Simulation summary

Formula  Case  Method  Remark  Result
In dangling bond (backed by two P and one O) with added OH near the interface of Al2O3 on In-terminated InP(001)  0.3 Å into the InP from interface 2, the lower cation-terminated (001) face of InP against Al2O3  HISS  one site in one model; the defect moves or rebonds away from this site; the site was built around H, so may be tight; a lower structure may be missing; the passivant also bonds to other atoms; not checked against measurements  ΔE_pass vs. O₂ and H₂ molecules, Fermi level at the InP midgap (exothermic < 0) -3.00 eV; energy of passivation by H₂O with release of 1/2 H₂ (exothermic if negative), Fermi level at mid-gap of InP -0.24 eV
an In dangling bond (backed by two As and two O) with added OH near the interface of Al2O3 on In-terminated InAs(001)  1.0 Å into the InAs from interface 1, the upper cation-terminated (001) face of InAs against Al2O3  HSE06  one site in one model; the site was built around H, so may be tight; a lower structure may be missing; the passivant also bonds to other atoms; not checked against measurements  ΔE_pass vs. O₂ and H₂ molecules, Fermi level at the InAs midgap (exothermic < 0) -1.44 eV; energy of passivation by H₂O with release of 1/2 H₂ (exothermic if negative), Fermi level at mid-gap of InAs 1.17 eV